Computed values

Crystal	Symmetry	Case	Method	Remark	Result
β-gallium oxide	-	Fe_Ga-Zn_Ga complex, charge +1, spin 3/2, on the Ga site with 4 O at a mean 1.84 Å and the Ga site with 6 O at a mean 2.00 Å, about C1 symmetry, nucleus: O with 1 Fe at 1.81 Å and 2 Ga at 1.93 to 2.07 Å, 1.81 Å from the atom with the most spin	r2SCAN on HSE06 geometries	the ground state is unsure	nuclear quadrupole coupling constant of ¹⁷O -5.65 MHz; N↑ − N↓ in the atom's Voronoi cell 0.120 electrons
alpha-quartz silica	-	Ga_Si-Cu_i complex, charge -1, spin 1/2, about C1 symmetry, nucleus: O with 1 Si at 1.60 Å, 1 Ga at 1.85 Å and 1 Cu at 1.96 Å, 1.96 Å from the atom with the most spin	HSE	this charge is never the stable one; the sign means little, as η is near 1	nuclear quadrupole coupling constant of ¹⁷O -4.17 MHz; asymmetry parameter η 0.91
α-alumina	-	Ge_Al-Zr_Al complex, charge -1, spin 1/2, about C3 symmetry, nucleus: O with 4 Al at 1.81 to 2.02 Å, 4.2 Å from the atom with the most spin, mean of 3 alike	r2SCAN on HSE06 geometries	the sign means little, as η is near 1	nuclear quadrupole coupling constant of ¹⁷O 2.04 MHz
zinc oxide	-	S_O-S_O complex, charge +1, spin 1/2, about Cs symmetry, nucleus: O with 4 Zn at 1.94 to 1.98 Å, 3.33 Å from the atom with the most spin, mean of 2 alike	r2SCAN on HSE06 geometries	this charge is never the stable one	nuclear quadrupole coupling constant of ¹⁷O -0.81 MHz; N↑ − N↓ in the atom's Voronoi cell 0.010 electrons
monoclinic hafnium oxide	-	point defect Os_Hf, charge 0, spin 1, about C1 symmetry, nucleus: O with 1 Os at 2.01 Å and 2 Hf at 2.11 to 2.16 Å, 2.01 Å from the atom with the most spin	r2SCAN on HSE06 geometries	-	nuclear quadrupole coupling constant of ¹⁷O -4.43 MHz; N↑ − N↓ in the atom's Voronoi cell 0.096 electrons
alpha-quartz germanium dioxide	P3121	N_O-N_O complex, charge +1, spin 1/2, about C1 symmetry, nucleus: O with 2 Ge at 1.73 to 1.74 Å, 3.84 Å from the atom with the most spin	r2SCAN on HSE06 geometries	-	nuclear quadrupole coupling constant of ¹⁷O -7.52 MHz; N↑ − N↓ in the atom's Voronoi cell 0.018 electrons
bixbyite indium oxide	-	point defect Os_In, charge +2, spin 3/2, on the In site with 6 O at a mean 2.18 Å, about S6 symmetry, nucleus: O with 1 Os at 1.97 Å and 3 In at 2.24 to 2.33 Å, 1.97 Å from the atom with the most spin, mean of 6 alike	r2SCAN on HSE06 geometries	-	nuclear quadrupole coupling constant of ¹⁷O -3.44 MHz; N↑ − N↓ in the atom's Voronoi cell 0.117 electrons
MgO	Fm-3m	Al on Mg's site next to B on Mg's site, charge +1, spin 1/2, about Cs symmetry, nucleus: O with 1 Al at 1.91 Å and 4 Mg at 1.99 to 2.17 Å, 2.76 Å from the atom with the most spin, mean of 2 alike	r2SCAN on HSE06 geometries	the sign means little, as η is near 1	nuclear quadrupole coupling constant of ¹⁷O -2.52 MHz
monoclinic zirconia	-	Cl_O-Nb_Zr complex, charge +1, spin 1/2, on the O site with 3 Zr at a mean 2.09 Å, about C1 symmetry, nucleus: O with 2 Zr at 2.08 to 2.10 Å and 1 Nb at 2.11 Å, 2.11 Å from the atom with the most spin	r2SCAN on HSE06 geometries	-	nuclear quadrupole coupling constant of ¹⁷O -2.37 MHz; N↑ − N↓ in the atom's Voronoi cell 0.044 electrons
rutile TiO2	P42/mnm	Rh on Ti's site, charge +2, spin 3/2, about C2 symmetry, nucleus: O with 3 Ti at 1.94 to 1.99 Å, 3.44 Å from the atom with the most spin, mean of 2 alike	HSE	the ground state is unsure; the sign means little, as η is near 1	nuclear quadrupole coupling constant of ¹⁷O -1.41 MHz; asymmetry parameter η 0.99
hexagonal lanthanum oxide	-	Sr_La-V_O complex, charge 0, spin 1/2, on the O site with 6 La at a mean 2.73 Å, about Cs symmetry, nucleus: O with 4 La at 2.30 to 2.45 Å, 2.3 Å from the atom with the most spin	r2SCAN on HSE06 geometries	-	nuclear quadrupole coupling constant of ¹⁷O -0.43 MHz; N↑ − N↓ in the atom's Voronoi cell 0.006 electrons
HfZrO4	Pc	Ta on Hf's site next to interstitial H, polar orthorhombic phase, Hf and Zr in alternate (001) planes, charge -1, spin 1/2, about C1 symmetry, nucleus: O with 1 Ta at 2.12 Å, 2 Zr at 2.19 to 2.23 Å and 1 Hf at 2.26 Å, 2.12 Å from the atom with the most spin	r2SCAN on HSE06 geometries	-	nuclear quadrupole coupling constant of ¹⁷O 1.72 MHz; N↑ − N↓ in the atom's Voronoi cell 0.037 electrons
aluminum nitride	-	O_N-S_N complex, charge +1, spin 1/2, about C1 symmetry, nucleus: O with 4 Al at 1.87 to 2.04 Å, part of the defect, 1.97 Å from the atom with the most spin	r2SCAN on HSE06 geometries	this charge is never the stable one	nuclear quadrupole coupling constant of ¹⁷O 1.16 MHz; N↑ − N↓ in the atom's Voronoi cell 0.092 electrons
sinoite (disilicon dinitride oxide)	-	point defect Bi_Si, charge 0, spin 1/2, about C1 symmetry, nucleus: O with 1 Si at 1.63 Å and 1 Bi at 2.10 Å, with the most spin	PBEsol on HSE06 geometries	the sign means little, as η is near 1	nuclear quadrupole coupling constant of ¹⁷O 3.93 MHz
zircon-type hafnium silicate	-	Ti_Hf-V_O complex, charge -1, spin 1/2, about Cs symmetry, nucleus: O with 1 Si at 1.61 Å, 1 Ti at 2.11 Å and 1 Hf at 2.20 Å, 2.11 Å from the atom with the most spin	r2SCAN on HSE06 geometries	-	nuclear quadrupole coupling constant of ¹⁷O 2.88 MHz; N↑ − N↓ in the atom's Voronoi cell 0.017 electrons
cubic yttrium oxide	Ia-3	Ca_Y-Ge_Y complex, charge +2, spin 1, on the Y site with 6 O at a mean 2.28 Å and the Y site with 6 O at a mean 2.28 Å, about C1 symmetry, nucleus: O with 1 Ge at 1.78 Å, 2 Y at 2.46 to 2.64 Å and 1 Ca at 2.68 Å, 3.08 Å from the atom with the most spin	r2SCAN on HSE06 geometries	-	nuclear quadrupole coupling constant of ¹⁷O -5.82 MHz; N↑ − N↓ in the atom's Voronoi cell 0.083 electrons